aqueous SiF3-CH2OH, before any attack on the bond shown by the dash; ωB97M-V/SMD//B3LYP-D4; Si(central)–C(leaving) Wiberg index 0.80; net atomic charge of the silicon centre from intrinsic atomic orbitals 2.05 e; net atomic charge of the leaving C from IAO population analysis -0.49 e; HOMO eigenvalue -10.919 eV; LUMO energy (may be a diffuse state) 0.806 eV
the first transition state in the aqueous oxidation of the Si-C bond of Si(OH)2F-CH2SiH3 (a cluster model of SiC or SiCO) by HO2⁻, 3 further explicit waters, etchant at 1 mol/L, multistep oxidation; at this point: Si-O forms; ωB97M-V/SMD//B3LYP-D4; Si(central)–C(leaving) Wiberg index 0.75; net atomic charge of the silicon centre from intrinsic atomic orbitals 1.85 e; net atomic charge of the leaving C from IAO population analysis -1.13 e; WBI of the forming Si–O bond 0.19